r2SCAN+rVV10 run on bare Si(100), with buckled dimers (p(2×2)), surface Si atom (bonded to 3 Si, and to C of the adsorbate; 0.5 Å below the adsorbate-free surface's top heavy atom) beside reacted W(CO)6 (split into C5O5W (on Si) and CO (on Si)), coverage 0.85 per nm² (remark: other products may be lower) finished: shortest Si–Si bond length = 2.39 Å, max. Si-Si bond distance = 2.44 Å, Si–C(ads) bond length = 1.85 Å